## yttrium monoaluminate (YAlO3) [No. 74], +1% biaxial strain in the (001) plane
GLLB-SC results
remark: doubtful
harmonic mean of the directional hole effective masses: 1.201 m₀

## Zr3Si3N8 [No. 6], on the lattice of Ge3Si3N8
PBE results
harmonic mean of the directional hole effective masses: 0.760 m₀